Calculated properties

Compound	Symmetry	Functional	Result
Mo4Ir5Zn	P4/mmm	r²SCAN	interband imaginary permittivity ε″ at 3 eV 26; interband imaginary permittivity ε″ at 5 eV 12
hexagonal ZnAuSr	P-6m2, #187	r²SCAN	interband imaginary permittivity ε″ at 0.5 eV 71; interband imaginary permittivity ε″ at 0.75 eV 25; interband imaginary permittivity ε″ at 1 eV 9.5; interband imaginary permittivity ε″ at 1.25 eV 6.7; interband imaginary permittivity ε″ at 1.5 eV 14; interband imaginary permittivity ε″ at 2 eV 13